Computed values

According to LAK on r²SCAN geometries, an O atom (bonded to 1 In and 2 Ga; 3.76 Å from the defect) at interstitial H (charge -1; as a hydroxyl; nearest metals Zn at 2.4 Å, Zn at 2.4 Å, Ga at 2.6 Å, In at 2.9 Å and In at 3.5 Å) in low-density amorphous InGaZnO$_4$ (5.24 g/cm³) (remark: such values missed their lab check; a learned potential made the glass; it may ionize in a larger cell; metals trap two of the electrons, and in HSE06 such forms are almost never as stable as charge +1) has a C_Q(¹⁷O) of 4.58 MHz.